DFT results

MnBiSbSeS3 (Cmc21) | r2SCAN+rVV10 | modulus of elasticity in shear 15 GPa | E 40 GPa
Al2Si2O7 (P21/c) | r2SCAN meta-GGA | modulus of elasticity in shear 122 GPa | E 299 GPa